PBE gives CaLuNi₃Si₅ in Ima2 a ΔE_f of -0.67 eV/atom.
r²SCAN gives Sr₂CuSbO₆ in P1̄ a ΔE_f of -2.05 eV/atom.
r²SCAN predicts that NaNiCoF₆ in R3 has a ΔE_f of -2.37 eV/atom.
r²SCAN predicts that BaZnMnN2 in P4/nmm has a ΔE_f of -0.50 eV/atom.
r²SCAN predicts that TlBiCu₂O₄ in Imm2 has a ΔE_f of -0.87 eV/atom.
Measurements on Co (β, fcc, Fm-3m) find a formation enthalpy of 0.11 kcal/mol, or 0.00477 eV/atom (298 K, relative to α hexagonal Co). PBE predicts that cobalt (Co) in P3̄m1 has a ΔE_f of 0.01 eV/atom.
r2SCAN+rVV10 gives Be₃GaAsTe₃ in R3m a ΔE_f of -0.45 eV/atom.
r2SCAN+rVV10 gives Rb₂AgRhI₆ in Fm3̄m a ΔE_f of -0.82 eV/atom.
r2SCAN+rVV10 predicts that CsAg₂I₃ in P4̄m2 has a ΔE_f of -0.77 eV/atom.
r²SCAN predicts that RbTa(PO₄)₂ in R3̄ has a ΔE_f of -2.67 eV/atom.
r²SCAN predicts that CsHgBr₃ in Pm3̄m has a ΔE_f of -1.17 eV/atom.
r²SCAN predicts that La₂IrO₆ in P2/c has a ΔE_f of -2.43 eV/atom.